Simulation summary

monoclinic WMo3Se5Te3 [Pm, no. 6] / r²SCAN+rVV10 / unit-cell parameter a 5.867 Å / b 3.391 Å / lattice constant c 13.55 Å
Sc2Rh5B2Si [P4/mbm], C substituting for B, 1 in 8 / r2SCAN meta-GGA / unit-cell parameter a 9.082 Å / lattice constant c 3.116 Å / average bond length at the dopant site (6 nearest neighbors) 2.185 Å / lattice volume change on a per-atom basis -0.154 %
orthorhombic Ca2CuO3 [Immm, no. 71], Ca-site Sr, 1 out of 10 / r2SCAN meta-GGA / unit-cell parameter a 3.276 Å / b 3.800 Å / lattice constant c 12.15 Å / average bond length at the dopant site (7 nearest neighbors) 2.530 Å / lattice volume change on a per-atom basis 1.719 %
cubic Ca2Ta2O7 [Fd-3m, no. 227], Ca-site Zn, 1 out of 8 / DFT (PBEsol) / unit-cell parameter a 10.39 Å / average bond length at the dopant site (2 nearest neighbors) 1.879 Å / lattice volume change on a per-atom basis -0.667 %